Computed values

Compound & Case & Functional & Remark & ¹⁷O quadrupolar coupling constant C_Q [MHz] & EFG asymmetry parameter η \\
\hline
amorphous InGaZnO$_{4}$ quenched at 3 K/ps & O atom (bonded to 1 In, 1 Ga and 1 Zn; 3.04 Å from the defect) at an O vacancy holding one H (charge +1; as H on metal; the missing O was bonded to 1 In, 1 Ga and 2 Zn; nearest metals Ga at 1.9 Å, Zn at 2.1 Å, Zn at 2.5 Å, In at 2.6 Å and Ga at 3.5 Å) & r²SCAN & such values missed their lab check; a learned potential made the glass & 5.55 & 0.39 \\